Calculated properties

[transition-state theory on optB88-vdW//r2SCAN+rVV10 (no better than guessing on published processes)] clean Mo(110) vs. amorphous SiO2 with 4.1 OH/nm², initial uptake of MoCl5 after the inhibitor methanesulfonic acid (100 Pa; a full layer wherever it stays), 10 Pa precursor partial pressure (remark: r2SCAN+rVV10 missed its lab check on sticking probabilities; first steps on ideal surfaces, not a film's selectivity; one patch of a glass that a learned potential made; the limits are for a further step that takes 1 s or no time; the slab has a lower form; this approach missed its lab check on selectivity; uptake on Mo(110) is rough): lower bound on the base-10 logarithm of the uptake rate on Mo(110) relative to SiO2 at 250 °C = -9.9, upper bound of log_10(r_Mo(110)/r_SiO2), r = uptake rate, at 250 °C = 15.7